Simulation summary

| crystal | space group | method | energy of the first plasmon for the polarisation of highest conductivity or averaged over polarisations [eV] |
|---|---|---|---|
| Au3 In2 Lu1 | P3̄m1 | r2SCAN, for the best-conducting or the mean polarisation | 11.92 |